Calculated properties

The Sn(Zn) defect in non-crystalline InGaZnO4 (arithmetic mean over sites) was studied in r²SCAN (remark: the same calculation in HSE06 failed its lab check; a learned potential made the glass; only 1 of 6 sites gave a value), where its (+/2+) CTL above the VBM equals 1.95 eV and its (0/+) CTL above the VBM equals 1.45 eV.
amorphous Ge28Sn8Te64 was studied in r2SCAN+rVV10 (remark: a learned potential made the glass; this method failed its lab check; its conductivities tend to be low), where its κ_AF at 300 K equals 0.150 W/m-K and its thermal diffusivity (300 K) equals 0.124 mm²/s.